Simulation summary

We ran PBE0@PBE on orthorhombic HfS4Sn (Imma) ((010)-plane biaxial strain: -0.75%) and found that its computed smallest direct gap is 1.609 eV.
We ran PBE0 on cubic In3N4Sc (Pm-3m) (-2.4% uniaxial deformation along [111]) and found that its computed smallest direct gap is 2.229 eV.
When tetragonal BaTiO3 (P4mm) (on the lattice of PbTiO3) is calculated with GW (G₀W₀@PBE), the computed smallest direct gap is 4.151 eV. Experiment gives unstrained BaTiO3 (tetragonal, P4mm) a smallest direct gap of 3.13 eV (single crystal, 298 K, from k^2 extrapolation, optical absorption edge).
We ran HSE06@PBE on orthorhombic As4S4SeTe (Imm2) (+1.5% uniaxial deformation along [100]) and found that its computed smallest direct gap is 2.265 eV.